{"formula": "Ba2CaO2F2", "sg": "I4/mmm", "xc": "DFT-r2SCAN", "cell volume per atom [Å^3/atom]": 18.8}
{"formula": "K2ZrAs2O6", "sg": "P-3m1", "xc": "DFT-r2SCAN", "number of 4p electrons per arsenic atom in filled states": 1.8, "centre of gravity of the occupied As 4p states with respect to the top of the valence band [eV]": -3.79, "number of 2p electrons per oxygen atom in filled states": 5.0, "centre of gravity of the occupied O 2p states with respect to the top of the valence band [eV]": -2.76}
{"formula": "CsSr2OsO5", "sg": "Immm", "xc": "DFT-r2SCAN", "avg. Bader vol. (Cs) [Å³]": 29.6, "avg. Bader vol. (Sr) [Å³]": 16.6, "avg. Bader vol. (Os) [Å³]": 10.8, "avg. Bader vol. (O) [Å³]": 13.9}
{"formula": "NaCuUS3", "sg": "Cmcm", "xc": "DFT-r2SCAN", "mean atoms-in-molecules (AIM) charge on Na [e]": 0.89, "mean atoms-in-molecules (AIM) charge on Cu [e]": 0.43, "mean atoms-in-molecules (AIM) charge on U [e]": 2.07, "mean atoms-in-molecules (AIM) charge on S [e]": -1.13}
{"formula": "CaY2Mg", "sg": "P4/mmm", "xc": "DFT-r2SCAN", "plasma energy [eV]": 1.96, "RMS Fermi velocity [×10⁵ m/s]": 2.46, "λ × ρ0 [×10⁻¹⁶ Ω m²]": 37.6, "plasma frequency along the direction where it is lowest [eV]": 1.83, "maximum plasma frequency [eV]": 2.20, "resistivity × MFP along the best axis [×10⁻¹⁶ Ω m²]": 29.6}
{"formula": "RbBe2NpCl8", "sg": "R-3", "xc": "r2SCAN+rVV10", "local magnetic moment on Np [μB]": 3.70}
{"formula": "Ag2SiTe3", "sg": "Cmc21", "xc": "r2SCAN+rVV10", "centre of gravity of the occupied Te 5p states with respect to the top of the valence band [eV]": -2.94}
{"formula": "Y2Pt5Ga", "sg": "I4mm", "xc": "DFT-r2SCAN", "mean atoms-in-molecules (AIM) charge on Y [e]": 1.82, "mean atoms-in-molecules (AIM) charge on Pt [e]": -0.79, "mean atoms-in-molecules (AIM) charge on Ga [e]": 0.30}
{"formula": "TiTa2Ge2", "sg": "P4/mbm", "xc": "DFT-r2SCAN", "number of 3d electrons per titanium atom in filled states": 2.9, "mean energy of the filled titanium 3d states measured from the Fermi level [eV]": -1.92, "number of 5d electrons per tantalum atom in filled states": 4.2, "mean energy of the filled tantalum 5d states measured from the Fermi level [eV]": -2.83, "number of 4s electrons per germanium atom in filled states": 1.2, "mean energy of the filled germanium 4s states measured from the Fermi level [eV]": -10.26}
{"formula": "Ba2Ag4GeSb3", "sg": "P-4m2", "xc": "r2SCAN+rVV10", "Im ε_inter at ħω = 3 eV": 13, "Im ε_inter at ħω = 5 eV": 7.1}
{"formula": "NbRuIrZn", "sg": "F-43m", "xc": "DFT-r2SCAN", "number of 4d electrons per niobium atom in filled states": 4.1, "mean energy of the filled niobium 4d states measured from the Fermi level [eV]": -3.98, "number of 4d electrons per ruthenium atom in filled states": 7.5, "mean energy of the filled ruthenium 4d states measured from the Fermi level [eV]": -3.01, "number of 5d electrons per iridium atom in filled states": 8.0, "mean energy of the filled iridium 5d states measured from the Fermi level [eV]": -3.88}
{"formula": "HfRu3Ga2", "sg": "P-3m1", "xc": "DFT-r2SCAN", "modulus of rigidity [GPa]": 102, "Young's modulus [GPa]": 265, "lateral contraction ratio ν": 0.30, "ρ [g/cm3]": 11.8, "bulk modulus of elasticity [GPa]": 220, "Ranganathan–Ostoja-Starzewski anisotropy index": 0.08}